* orthorhombic Fe2In (space group Cmmm, #65), on the lattice of Fe2Al: DFT-PBEsol density of states within about 0.4 eV of the Fermi level 0.950 states/eV per atom, largest spin moment on one atom 1.805 μB